crystal	symmetry	case	method	result
boron nitride (BN)	Fmm2, orthorhombic	ε_[100] = +1.2%, uniaxial	rev-vdW-DF2	wavenumber of the lowest-lying optical phonon at the Brillouin zone centre (negative if imaginary) 746.1 1/cm
CaMnSSe	Cm, monoclinic	ε_[100] = +0.8%, uniaxial	PBEsol	calculated energy gap 0.5 eV